P2 Pd1 Pt1 Sr2 [Imm2, No. 44]; r2SCAN; atomic volume 21.6 Å3/atom
Pd4SiTe [P4/mmm]; r2SCAN; density 9.07 g/cc; formation energy ΔE_cp relative to the most competing phases 89 meV/atom; cohesive energy 4.34 eV/atom; DOS at the Fermi level 0.51 per eV per atom
CIPS (copper indium thiophosphate) [Cc, No. 9]; r2SCAN+rVV10 (remark: without LO-TO splitting); highest Γ-point phonon frequency 581 cm⁻¹
As2 Ca1 Pt2 [P4/nmm, No. 129]; r2SCAN; density 10.00 g/cc; cohesive energy 4.62 eV/atom; DOS at the Fermi level 0.522 per eV per atom
SnP2N4 [Cm]; r2SCAN+rVV10; E_f -0.37 eV/atom
TaO(AsO4) [P212121]; r2SCAN; atomic volume 15.2 Å3/atom
Cu4Te3Se [Pmm2]; r2SCAN+rVV10; E_f -0.09 eV/atom
H4 La3 N3 Sr2 [I4/mmm, No. 139]; r2SCAN; atomic volume 16.9 Å3/atom